Task: estimate the HISS result for P on Si's site with added H near the interface of nitrided SiO2 on the polar faces of 4H-SiC (nitrided SiO2/4H-SiC interface 1 (Si face, (0001)), 3.3 Å into the 4H-SiC) (remark: one site in one model; shallow levels aren't counted; the passivant doesn't stay bonded at the defect; its depth differs with its charge).
Answer: most stable defect charge state at the valence-band edge of 4H-SiC 2 e and stable charge state at the CBM of 4H-SiC 0.00 e